DFT results

| compound | space group | case | method | remark | result |
|---|---|---|---|---|---|
| reaction Sc(Me-amd)Cp2* + H* → Sc(Me-amd)(Cp)* + CpH* on Al/Sc-terminated Al3Sc(111) | - | Me-amd: N,N'-dimethylacetamidinate | rev-vdW-DF2 | this method missed its lab check; the path may rise further; only an estimate, as no saddle converged | reaction barrier referenced to the separately adsorbed reactants 1.45 eV |
| wurtzite GaN with 4.17% Sc on the cation sublattice | - | unstressed, one Ga46Sc2N48 SQS, +P to −P along the lowest unconstrained path located, 48 f.u. switched | PBEsol | not checked against measurements | energy barrier for polarization reversal 108.6 meV per formula unit |
| gas-phase reaction e + SnHCl2 → SnHCl⁺ + Cl + 2e with rearrangement of the fragment ion | - | - | r2SCAN-D4//ωB97X-D3(BJ) | not checked against measurements | thermochemical reaction threshold ΔE(0 K) 11.25 eV |
| cubic aluminum | Fm-3m, no. 225 | freestanding [110]-oriented nanowire, 1.98 nm in diameter,, 55 atoms per unit cell | PBEsol on rescaled r2SCAN geometries | not checked against measurements | formation energy per atom relative to the parent bulk crystal at 0 K 0.223 eV atom⁻¹; energy relative to bulk, normalised to the nominal surface area (T = 0 K) 1.10 J/m^2 |
| α-quartz silica | P3221, no. 154 | palladium atom occupying a silicon lattice site, spin-polarized, total moment 2 μB at charge state 0 and 1 μB at charge state -1, not the lowest-energy structure but a metastable one at charge state 0 | HISS | a lower state was found; such values missed their lab check | Franck–Condon relaxation energy in charge state 0 after a vertical transition from charge state -1 1.05 eV; Huang-Rhys parameter for charge state 0, from the relaxed geometry of charge state -1 38; effective phonon energy ħΩ in charge state 0, along the 0/-1 configuration coordinate 20 meV; Franck–Condon relaxation energy in charge state -1 after a vertical transition from charge state 0 1.11 eV; Huang-Rhys parameter for charge state -1, from the relaxed geometry of charge state 0 36; effective phonon energy ħΩ in charge state -1, along the 0/-1 configuration coordinate 23 meV |
| O-vacancy defect near the interface of an amorphous SiO2 film on amorphous InGaZnO4 (model #2) | - | 1.2 angstroms inside the InGaZnO4 (amorphous) from interface 1 | HISS | one site in one model; a metastable level in HSE06; the glass itself may hold the carrier; the same calculation in HSE06 missed its lab check | trap energy E_T − E_V for the +1/0 transition, with respect to the a-InGaZnO4 valence band 2.67 eV |
| clean Mo(110) | - | reaction BuPO3H2 → PC4H11O2* + O* (BuPO3H2 = butylphosphonic acid), 1.12 nm² supercell, gas pressure 10 Pa | transition-state theory on rev-vdW-DF2//r2SCAN+rVV10 | this method missed its lab check on sticking probabilities; with estimated vibrations | log10 of net reaction events per site per second at 150 °C, disregarding competing reactions 4.2; log10 of net reaction events per site per second at 250 °C, disregarding competing reactions 4.3; log10 of net reaction events per site per second at 350 °C, disregarding competing reactions 4.3; log10 of net reaction events per site per second at 450 °C, disregarding competing reactions 4.2 |
| hydroxylated m-HfO2(-111) with 2.3 terminal and 2.3 bridging OH groups per nm² | - | band of the Mo-C stretch of C bonded to Mo and O (one mode per cell) at the reacting site after the step Mo(CO)6 → Mo(CO)5* + CO, A_cell = 1.3 nm² | PBEsol | the product may have lower forms | ⟨d⟩ of the stretching bonds 1.963 Å |